Simulation summary

formula, case, method, remark, "200 °C forward rate constant, log10(k/s⁻¹)", "300 °C forward rate constant, log10(k/s⁻¹)", "400 °C forward rate constant, log10(k/s⁻¹)"
elementary step CHC* → CH* + C* over Ir(111) in the presence of 5.8 preadsorbed N* per nm², surface cell area 1.03 nm², harmonic transition-state theory on RPBE//rev-vdW-DF2, "the layer rearranges into a higher form than its reference, and a lower one may exist", -1.5, 1.0, 2.7